| crystal | space group | system | functional | specific surface energy [J/m^2] |
|---|---|---|---|---|
| D023 ZrAl3 | I4/mmm | (100) face, 8.0 Å film | r2SCAN | 1.82 |
| CaF2-type CoSi2 | - | (111) face, 15.4 Å film | PBEsol | 1.70 |
| Ga2AlP2As | P3m1 | (11-20) face, 3.9 Å film | PBE | 0.56 |
| MgHg4S5 | R3m | (11-20) surface, 6.3 Å film | PET-OMAD-S (machine-learned potential) | 0.33 |